Within DFT-LDA, chalcopyrite beryllium silicon nitride in I-42d (remark: doubtful: it includes the strain energy of another functional's geometry) is found to have an E − E(Pca21) of -116.6 meV atom⁻¹. Within r²SCAN, anatase-type zirconium oxide (remark: doubtful: it includes the strain energy of another functional's geometry) is found to have an E − E(Pca21) of 27.45 meV atom⁻¹.